crystal	symmetry	case	method	electron work function [eV]
(0001) Ti3Pt2C2 surface	P-3m1, no. 164	-	DFT-r2SCAN	4.40
(111) B2 NiGa surface	-	spin-paired calculation	DFT-r2SCAN	4.64
Zr2N	I41/amd	(001) surface	DFT-PBEsol	3.30
(30-1) Ti5Ga2 surface	P21/m, no. 11	-	DFT-PBEsol	4.09